Computed values

Crystal & System & Functional & Result \\
\hline
interstitial hydrogen just below the ruthenium (10-10) surface & 1.4 H atoms/nm², lowest-energy site within 2.15 Å below the surface & rev-vdW-DF2 & Δz of H from the topmost clean-surface atoms (positive outward) -1.32 Å; H–Ru nearest-neighbour distance 1.81 Å; Bader charge of the hydrogen atom -0.15 e \\
subsurface interstitial H under the Al/Rh-terminated RhAl(110) surface & the most weakly bound atom of an adsorbed layer of 10.6 H atoms/nm² (8 per cell), with the others left on the surface, most stable site 2.15 to 4.3 Å deep & rev-vdW-DF2 & Δz of H from the topmost clean-surface atoms (positive outward) -3.00 Å; H–Rh nearest-neighbour distance 1.65 Å; H–Al nearest-neighbour distance 1.99 Å; r(H···H) to the closest other H in the layer 4.24 Å; Bader charge of the hydrogen atom -0.39 e \\
the transition state for diffusion of H into the Co/Si-terminated CoSi(100) surface & 1.3 H atoms/nm², between its most stable site on the surface and that up to 2.15 Å deep & rev-vdW-DF2 & Δz of H from the topmost clean-surface atoms (positive outward) -0.83 Å; H–Co nearest-neighbour distance 1.53 Å; H–Si nearest-neighbour distance 1.71 Å; Bader charge of the hydrogen atom -0.42 e \\
interstitial hydrogen just below the aluminum (111) surface & H areal density 2.0 nm⁻², energetically preferred site between 2.15 and 4.3 Å deep & rev-vdW-DF2 & Δz of H from the topmost clean-surface atoms (positive outward) -2.98 Å; H–Al nearest-neighbour distance 1.88 Å; Bader charge of the hydrogen atom -1.09 e \\
single H_Al defect 2.3 Å beneath the Al-terminated (001) surface of θ-CuAl2 & H sits at the side of the vacancy, whose formation is included & rev-vdW-DF2 & Δz of H from the topmost clean-surface atoms (positive outward) -1.51 Å; displacement Δr of H from its nominal lattice site 1.41 Å; H–Al nearest-neighbour distance 1.76 Å; Bader charge of the hydrogen atom -0.88 e; maximal displacement magnitude among host atoms 0.34 Å \\